Simulation summary

| compound | symmetry | system | functional | remark | substitution energy [eV] |
|---|---|---|---|---|---|
| tetragonal Hf3Si2 | P4/mbm | yttrium-on-hafnium substitution (6-fold site), on 1 of 18 sublattice sites | GGA-PBEsol | - | 0.68 |
| orthorhombic MgB4 | Pnma | silver-on-magnesium substitution, on 1 of 8 sublattice sites | r²SCAN | - | 2.39 |
| hexagonal ZrSe2 | P6_3/mmc | phosphorus-on-selenium substitution (site 2 of 2), on 1 of 24 sublattice sites | LDA | doubtful: it includes the strain energy of another functional's geometry | 1.38 |
| rhombohedral Sr2MgRhO6 | R-3 | sodium-on-strontium substitution, on 1 of 6 sublattice sites | r²SCAN | not the ground state; doubtful | 5.00 |
| monoclinic ordered InP0.375As0.625 | Cm | lead-on-indium substitution (site 6 of 6), on 1 of 16 sublattice sites | LDA | doubtful: it includes the strain energy of another functional's geometry | 1.14 |
| tetragonal ordered Cd0.5Zn0.5O | I-42d | copper-on-zinc substitution, on 1 of 8 sublattice sites | MACE-MPA-0 (machine-learned potential) | - | 2.32 |
| calcite-type FeBO3 | - | tin-on-iron substitution, on 1 of 8 sublattice sites | r²SCAN | - | -0.31 |
| cubic TaCr2 | Fd-3m | niobium-on-chromium substitution, on 1 of 16 sublattice sites | optB86b-vdW | doubtful: it includes the strain energy of another functional's geometry | 0.76 |
| tetragonal VW2B2 | P4/mbm | titanium-on-vanadium substitution, on 1 of 6 sublattice sites | MACE-MPA-0 (machine-learned potential) | - | -0.18 |
| rhombohedral Ti5W3C4 | R3m | vanadium-on-tungsten substitution (site 3 of 3), on 1 of 12 sublattice sites | SOGGA | doubtful: it includes the strain energy of another functional's geometry | -0.42 |
| Cd3Tl2Sb3 | P-1 | Ga substituting for Cd (3-fold site), 1 in 12 | WC | doubtful: it includes the strain energy of another functional's geometry | 0.20 |
| wurtsalt ZnZrN2 | P3m1 | germanium-on-nitrogen substitution (6-fold site), on 1 of 18 sublattice sites | r²SCAN+D3(BJ) | - | 4.23 |
| orthorhombic Sr5Ag2Zn | Fmmm | potassium-on-strontium substitution (9-fold site), on 1 of 20 sublattice sites | r²SCAN+SOC | doubtful: it includes the strain energy of another functional's geometry | 0.67 |
| orthorhombic PbCd3SSe3 | Pmm2 | tin-on-lead substitution, on 1 of 4 sublattice sites | GGA-PBEsol | - | 0.30 |
| cubic Laves phase ScIr2 | - | niobium-on-scandium substitution, on 1 of 8 sublattice sites | r²SCAN | - | 1.88 |
| cubic PtAg3 | Pm-3m | lutetium-on-platinum substitution, on 1 of 8 sublattice sites | r²SCAN | doubtful | -0.53 |
| tetragonal MgAgBi | P4/nmm | sulfur-on-bismuth substitution, on 1 of 8 sublattice sites | LDA | doubtful: it includes the strain energy of another functional's geometry | -0.80 |
| In2Ga4Te3S3 | - | antimony-on-tellurium substitution (next to 3 Ga) in a sheet, on 1 of 9 sublattice sites | PET-MAD-S 1.6 (machine-learned potential) | - | 0.90 |
| trigonal Ta3W2Mo2P7 | P3m1 | manganese-on-tungsten substitution (site 1 of 2), on 1 of 6 sublattice sites | MACE-MPA-0 (machine-learned potential) | - | -0.20 |
| tetragonal Ba3Hf2O7 | I4/mmm | strontium-on-barium substitution (9-fold site), on 1 of 6 sublattice sites | r²SCAN | - | 0.07 |
| defect pyrochlore KNbO3 | - | rubidium-on-potassium substitution, on 1 of 8 sublattice sites | HSE | - | 0.22 |
| Sr3HfV2O9 | P-3m1 | Cr substituting for V, 1 in 4 | r²SCAN | doubtful | 1.10 |
| cubic V | Im-3m | substitutional silver atom, on 1 of 54 sublattice sites | r²SCAN+rVV10 | doubtful: it includes the strain energy of another functional's geometry | 0.46 |
| tetragonal ZrTiPd2Cu2In2 | P-4m2 | hafnium-on-zirconium substitution, on 1 of 4 sublattice sites | GGA-PBEsol | - | 0.17 |
| Sn5BiSb4 | Fmmm | Si substituting for Sn (next to 1 Bi and 5 Sb), 1 in 15 | GGA-PBEsol | - | 0.78 |
| trigonal InGa3Al2N6 | P3m1 | cadmium-on-gallium substitution (site 1 of 3), on 1 of 12 sublattice sites | LDA | doubtful: it includes the strain energy of another functional's geometry | 3.66 |
| CaZr2TeO8 | Cmmm | Y substituting for Ca, 1 in 4 | GAM | doubtful: it includes the strain energy of another functional's geometry | -0.78 |
| orthorhombic Cs2Li4AsSb | Pmm2 | zinc-on-lithium substitution (next to 1 As, 3 Li and 2 Sb), on 1 of 16 sublattice sites | HSE | - | 1.32 |
| trigonal LiGaPb2O6 | P-31m | antimony-on-lead substitution, on 1 of 6 sublattice sites | GGA-PBEsol | - | -3.34 |
| trigonal GeSb4STe6 | P-3m1 | bismuth-on-antimony substitution (next to 6 Te), on 1 of 12 sublattice sites | r²SCAN+rVV10+SOC | doubtful: it includes the strain energy of another functional's geometry | -0.13 |
| orthorhombic NiBiTe | Pmn2_1 | copper-on-nickel substitution, on 1 of 8 sublattice sites | MACE-MPA-0 (machine-learned potential) | - | 0.53 |
| triclinic MgCd3Hg3S7 | P1 | antimony-on-mercury substitution (site 1 of 3), on 1 of 6 sublattice sites | r²SCAN | - | 1.61 |